[LAK on r2SCAN geometries] amorphous InGaZnO_x (In/Ga/Zn molar ratio 1/4/1), Ga atom (with a share of the trapped electrons; neighbours O at 1.84, 1.86 and 1.92 Å; nearest metal In at 2.59 Å; 2.91 Å from the defect) at an O vacancy holding one H (charge -1; as H on metal; the missing O was bonded to 3 Ga; nearest metals Ga at 1.8 Å, Ga at 2.0 Å, Ga at 2.3 Å, In at 2.8 Å and Ga at 2.9 Å) (remark: such values missed their lab check; a learned potential made the glass; metals trap two of the electrons, and in HSE06 such forms are almost never as stable as charge +1; includes a lasting rearrangement of the glass): quadrupole coupling C_Q of ⁷¹Ga = -12.8 MHz, field-gradient asymmetry η = 0.58
[r2SCAN-D4//ωB97X-D3(BJ)] gaseous Co(OAc)2, name: bis(acetato)cobalt (remark: not checked against measurements): vertical ionization energy = 8.83 eV, adiabatic ionization energy = 7.96 eV, vertical electron affinity = 0.46 eV, adiabatic electron affinity (the anion is rearranged) = 1.14 eV, anion vertical detachment energy (the anion is rearranged) = 2.40 eV
[r2SCAN+rVV10] OH-terminated α-cristobalite SiO2(101), 4.9 single SiOH/nm², reaction O-Mo(NtBu)2(NMe2)* + H → O-Mo(NtBu)2* + HNMe2 (ligand's removal by a hydrogen atom; following O-H* + Mo(NtBu)2(NMe2)2 → O-Mo(NtBu)2(NMe2)* + HNMe2; the grafted Mo is bonded to one O of the surface), 1.63 nm² cell (remark: not checked against measurements): reaction energy (from the separated reactants to the separated products) = -0.67 eV, reaction energy (from the separated reactants to the adsorbed products, before desorption) = -2.12 eV, desorption energy of the gaseous product = 1.45 eV
[rev-vdW-DF2] gaseous Sn(C6H11S)4 (C6H11S has SMILES [S-]C1CCCCC1), from the crystal with space group P42/n, 2 formula units per primitive cell: dipole moment = 0.01 D, lowest harmonic wavenumber = 5 cm-1, mean Sn-S bond length = 2.426 Å
[ωB97M-V without VV10//ωB97X-D3(BJ)] gaseous MoH2F3, name: trifluorodihydridomolybdenum: dipole moment = 0.47 D
[r2SCAN+rVV10] amorphous HfO2, reaction Hf-O + H2O → Hf-OH + H-O of one molecule with one Hf-O bond, at one 2.2 Å bond picked as typical, with the attacked Hf bonded to 6 O, and the leaving O to 4 Hf at angles of 99°, 102° and 105° to the bond (remark: barely checked against measurements; a learned potential made the glass; other bonds change too; probably about 0.2 eV too low, to judge by coupled cluster on molecules; the search is unsure in glasses with a metal; the attacked bond doesn't fully break; a higher saddle may lie on the way): transition-state energy (relative to the free gas and the empty glass) = 1.68 eV
[r2SCAN-D4//ωB97X-D3(BJ)] the gas-phase dissociation Ir(OH) → Ir + OH (remark: not checked against measurements): bond dissociation energy at 0 K = 3.50 eV
[rev-vdW-DF2] the reaction Ir(acac)3* → Ir(acac)2* + acac* on Ir(111), acac: acetylacetonate (remark: the barrier may be far too high, as the path may not begin at the reactant's lowest pose; DFT didn't follow the whole path): Ir-O distance in the transition state (breaking bond) = 2.05 Å, magnitude of the transition state's imaginary frequency (rigid slab) = 87 cm-1, net Bader charge on the adsorbate in the transition state = -0.02 e, zero-point correction to the forward barrier = -0.01 eV